First-principles data

r2SCAN+rVV10 gives FrBiCdCl$_{6}$ [P312] an electron density of states mass of 1.8 m_e, an effective density of conduction states at 300 K of 5.9e+19 per cm³, a distance to the next conduction band of 0.17 eV, a hole mass of 25 m_e, a hole density of states mass of 17 m_e and an effective density of valence states at 300 K of 1.7e+21 per cm³.
DFT (r2SCAN) predicts that Na$_{2}$HgPb [F$\bar{4}$3m] has a shear modulus of 12.2 GPa, a Young's modulus of 32.2 GPa, a Poisson ratio of 0.32, a density of 7.54 g/cm³, a hydrostatic bulk modulus of 29.2 GPa and a universal anisotropy index of 2.7.
r2SCAN+rVV10 gives KNaPo [Pnma] a distance to the next valence band of 0.02 eV.
r2SCAN shifted to the HSE06 gap gives Sr$_{3}$CaTc$_{2}$N$_{6}$ [P$\bar{3}$m1] a refractive index at long wavelengths of 2.36, an electronic permittivity of 5.58, a refractive index at 589 nm of 2.54, a birefringence at long wavelengths of 0.202, a birefringence at 589 nm of 0.195 and an onset of direct absorption at 1 per μm of 2.42 eV.